{"formula": "otherwise hydrogen-covered germanium (110) surface", "case": "reaction AlCl3(g) → AlCl2* + Cl* (dissociative adsorption) at two bonded surface atoms (bare Ge and bare Ge), 1.36 nm² slab cell", "xc": "transition-state theory on RPBE//r2SCAN+rVV10", "remark": "r2SCAN+rVV10 missed its lab check on barriers", "log10 of the rate constant of crossing the barrier in s⁻¹ (from the adsorbed state, 300 °C)": 10.6, "log10 of the rate constant of crossing the barrier in s⁻¹ (from the adsorbed state, 400 °C)": 11.0, "log10 of the rate constant of crossing the barrier in s⁻¹ (from the adsorbed state, 500 °C)": 11.2}
{"formula": "amorphous InGaZnO_x (In/Ga/Zn molar ratio 2/1/2)", "case": "In atom (bonded to 6 O; 3.66 Å from the defect) at an O vacancy holding one H (charge +1; as H on metal; the missing O was bonded to 1 Ga and 3 Zn; nearest metals Zn at 2.0 Å, Zn at 2.2 Å, Ga at 2.3 Å, Zn at 2.7 Å and Zn at 3.3 Å)", "xc": "LAK on r2SCAN geometries", "remark": "such values missed their lab check, which had only other elements; a learned potential made the glass", "quadrupole coupling C_Q of ¹¹⁵In [MHz]": 193}
{"formula": "interstitial hydrogen in amorphous indium magnesium oxide (In:Mg = 5:1)", "case": "q = -1, hydroxyl site: O coordinated by In (2.22 Å), In (2.24 Å), In (2.57 Å), next O 1.88 Å away from H", "xc": "DFT (r2SCAN)", "remark": "a learned potential made the glass; this method's wavenumbers just missed their lab check", "harmonic O-H stretch wavenumber [cm-1]": 3481, "O-H bond length [Å]": 0.977, "Bader charge of H [e]": 0.58}
{"formula": "the reaction RuCl2(CO)3* → RuCl2(CO)2* + CO* on Ru(0001) precovered with 7.9 O per nm²", "case": "1.02 nm² cell", "xc": "rev-vdW-DF2", "remark": "this method missed its lab check on clean surfaces' barriers", "activation barrier from the adsorbed reactant [eV]": 0.52, "energy of the transition state relative to the gas-phase reactant [eV]": -2.34, "energy of the transition state less that on the clean surface, both relative to the gas [eV]": 2.29}